First-principles data

[r2SCAN meta-GGA] amorphous InGaZnO4, O atom (bonded to 2 In and 1 Ga; 3.76 Å from the defect) at an O vacancy (charge +2; the missing O was bonded to 2 In and 2 Zn; nearest metals Zn at 2.2 Å, In at 2.4 Å, In at 2.4 Å, Ga at 3.0 Å and Zn at 3.5 Å) (remark: not checked against measurements; a learned potential made the glass; includes a lasting rearrangement of the glass; without the cell's charged background, about 0.2 eV higher per unit of positive charge; with the core hole its sign may differ): initial-state O 1s binding-energy shift (relative to its element's mean in the defect-free film) = -0.31 eV, initial-state O 1s binding-energy shift (relative to the same atom without the defect) = 0.25 eV
[r2SCAN+rVV10] hydroxylated α-Al2O3(0001), with 15.3 bridging OH per nm², band of the antisymmetric Mo-F stretch of F bonded to Mo (the lower in wavenumber of 2 such; 2 modes per cell) at the reacting site after the step O-MoF5* + H2O → O-MoF4(OH)* + HF (earlier: MoF6 binds at O-H and loses F as HF), 1.4 nm² cell (remark: the product may have lower forms): mean length of the stretching bonds = 1.893 Å, Cartesian force constant between the bond's two atoms (along the bond) = 17.8 eV/Å²
[harmonic transition-state theory on RPBE//rev-vdW-DF2] CO2* → CO* + O* step on an Rh(111) surface pre-dosed with 6.0 CO per nm², 1.01 nm² surface supercell (remark: the reactant is unbound in this method, so this means little): log10 of the forward rate constant in s⁻¹ (200 °C) = -2.0, log10 of the forward rate constant in s⁻¹ (300 °C) = 0.3, log10 of the forward rate constant in s⁻¹ (400 °C) = 2.0
[harmonic transition-state theory on optB88-vdW//rev-vdW-DF2] the reaction Sc(CH3NC(CH3)NCH2)* → Sc* + CH3NC(CH3)NCH2* on Al/Sc-terminated Al3Sc(111) (remark: the same calculation in rev-vdW-DF2 missed its lab check on barriers; no saddle was found on the path): log10 of the forward rate constant in s⁻¹ (200 °C) = 0.9, log10 of the forward rate constant in s⁻¹ (300 °C) = 2.9, log10 of the forward rate constant in s⁻¹ (400 °C) = 4.4, log10 of the backward rate constant in s⁻¹ (300 °C, per site at unit coverages) = 10.7
[r2SCAN+rVV10] α-In2Se3-type In2S3 monolayer, uniform polarization reversal at fixed lattice (remark: not checked against measurements): switching barrier = 24.60 meV per 5-atom cell
[PBE0-D3(BJ)] gas-phase reaction OsCp2 → OsCp + Cp: Os-C distance to the leaving ligand in the reactant = 2.174 Å, total Wiberg-Mayer bond order to the leaving ligand = 1.90, Bader charge on the leaving ligand in the reactant = -0.36 e, electronic dissociation energy to unrelaxed fragments = 714 kJ/mol
[PW6B95-D3(BJ)//ωB97X-D3(BJ) (ωB97X-V for some structures)] gas-phase oxidative addition Ru(chd)(CO)2 + H2O → RuH(chd)(OH)(CO)2, chd: 1,3-cyclohexadiene (remark: the same calculation in ωB97M-V missed its lab check on transition metals' reaction enthalpies; a species has a lower, rearranged form): reaction enthalpy at 298 K = 11.8 kJ/mol
[HSE06 on r2SCAN geometries] amorphous Ga2O3, O atom (bonded to 4 Ga; to 3 Ga without the defect; 3.77 Å from the defect) at an O vacancy holding one H (charge -1; as H on metal; the missing O was bonded to 3 Ga; nearest metals Ga at 1.7 Å, Ga at 1.9 Å, Ga at 2.2 Å, Ga at 2.7 Å and Ga at 3.2 Å) (remark: such values missed their lab check; a learned potential made the glass; metals trap two of the electrons, and in HSE06 such forms are almost never as stable as charge +1): quadrupole coupling C_Q of ¹⁷O = -3.37 MHz